N vacancy with added H near the interface of Si3N4 on the polar faces of GaN, 3.9 Å from the Si3N4/Ga-face GaN(0001) interface (interface 1), on the GaN side by r2SCAN meta-GGA (remark: one site in one model; the passivant doesn't stay bonded at the defect; not checked against measurements) → H passivation (binding) energy vs. interstitial H at 4.9 Å depth in GaN, EF − E_VBM = 0 in GaN, positive if bound 0.14 eV, ΔEb (positive if bound) with respect to H_i 4.9 Å deep in the GaN, EF at midgap(GaN) 0.14 eV
diamond cubic Si (Fd-3m), Pt on Si's site next to interstitial Li, charge -1, spin 1, about Cs symmetry, nucleus: Si with 4 Si at 2.36 Å, 5.96 Å from the atom with the most spin, mean of 4 alike by HSE06 hybrid DFT (remark: the ground state is unsure; sensitive to the k-mesh; the isotropic part lacks core polarization) → weakest principal silicon-29 hyperfine coupling -14.9 MHz, intermediate-magnitude principal value of the ²⁹Si hyperfine tensor -15.2 MHz, largest-magnitude principal component of A(²⁹Si) -20.4 MHz
pristine Cu2O (111) facet, I atom (in H2ISi; bonded to Si, and to Cu of the surface) of reacted SiH2I2 (split into H2ISi (on Cu and O) and I (on Cu)), adsorption density 0.81 nm⁻² by r2SCAN ΔSCF on r2SCAN+rVV10 geometries (remark: not checked against measurements; another termination may be more stable; the surface is metastable, as it has a lower form; includes a rearrangement of the slab; other products may be lower) → I 3d5/2 core-level shift (CLS) from the line of I bound to Si in gas-phase SiH2I2 -0.85 eV, initial-state component of the I 3d5/2 binding energy shift with respect to I bound to Si in gaseous SiH2I2 1.04 eV, I 3d5/2 BE shift due to final-state effects, referenced to I bound to Si in SiH2I2 vapor -1.89 eV
Al(C2H5) adsorbed on Al-terminated Ni2Al3(10-11) by rev-vdW-DF2 → net Bader charge of the adsorbate 0.34 e, ΔΦ upon adsorption (1 adsorbate per 1.21 nm²) 0.17 eV, largest harmonic frequency of the adsorbed species 2986 1/cm
OH on As's site in free-standing monolayer arsenene (buckled honeycomb) by rev-vdW-DF2 (remark: such values missed their lab check) → ε(0/+) − Ev -0.42 eV, Ec − ε(0/+) 1.98 eV, (+1/0) transition level referenced to vacuum -5.91 eV, ε(-/0) − Ev 1.46 eV, Ec − ε(-/0) 0.11 eV, (0/-1) transition level referenced to vacuum -4.04 eV
bare GaAs(110), etch step *GaF + F2(g) → *GaF-F + F (on 1 As), where F is shared with Ga (F2 splitting its F-F bond; once the site has reacted with 1 F2), 1.35 nm² cell by r2SCAN+rVV10 (remark: charges from the smooth valence density) → Bader charge summed over all atoms from the incoming gas in the adsorbed-product configuration -1.41 e
reaction Rh(acac)(cod)* → Rh(acac)* + cod* on Rh(111) precovered with 5.7 CO per nm², 1.57 nm² cell, acac: acetylacetonate, cod: 1,5-cyclooctadiene by RPBE//rev-vdW-DF2 (remark: the clean surface's value is doubtful; only an estimate, as no saddle converged; it binds differently on the clean surface) → ΔΔE_TS (covered − clean, each vs. gas phase) 1.31 eV
unsupported 6-cation-layer ZrO2 (-111) slab cleaved from the monoclinic P21/c phase, Ga-doped in the first subsurface cation layer, 2 Ga on Zr sites and 1 oxygen vacancy per 44 Å², unpassivated by LDA on r2SCAN+rVV10 geometries (remark: the same calculation in r2SCAN+rVV10 missed its lab check) → E_seg(Ga) vs. slab center, negative means segregation is favored -0.293 eV per Ga
beta-silicon nitride, Tc replacing Si, overall spin moment 0 μB when the defect charge is -1, 1 μB when it is -2 by DD-r2SCAN (remark: a lower electronic state was found; the carrier changes its orbital on the way; such barriers missed their lab check, and real ones can be far lower) → Eb (Marcus), electron capture, q = -1 0.20 eV
O dangling bond on an O with a single Hf neighbor near the interface of amorphous HfO2 on single-layer MoS2, 1.4 Å into the amorphous HfO2 from interface 1, total charge 0, reaction: O-H + H′2 → O-H′ + HH′ by HSE06+D3(BJ) + transition-state theory with a kT/h prefactor (remark: one path at one site in one model; more than one step, with one saddle converged; not checked against measurements) → log10 of the ZPE-corrected forward rate constant in s⁻¹ at 125 °C -0.5, log10 of the ZPE-corrected forward rate constant in s⁻¹ at 400 °C 5.2, log10 k_−1 (k_−1 in s⁻¹, reverse step, ZPE-corrected) at 125 °C -0.5, log10 k_−1 (k_−1 in s⁻¹, reverse step, ZPE-corrected) at 400 °C 5.2
tungsten (Im-3m), freestanding 4.94-nm-thick (110)-oriented thin film, at 300 K, for charge transport in the [1-1-1] direction in a slab of 22 atomic planes by r2SCAN meta-GGA (remark: not checked against measurements) → Sharvin conductance per unit width 55.4 G₀/nm, ballistic conductance per unit area 0.870 ×10¹⁵ S/m², specific ballistic conductance (G/A) divided by its bulk value 1.04, electrical conductivity normalized to the bulk value for the same constant relaxation time 0.944
adsorbate-free GaN(10-10), ordered monolayer of the sulfonic acid C6H6O3S (R-SO3H → RSO3* + H*, R = phenyl, H* on a surface anion), 2-molecule cell, 4.06 molecules/nm² by rev-vdW-DF2 (remark: this kind of calculation missed its lab check; such tilts were far too large) → avg. tail tilt vs. surface normal 21.5 degrees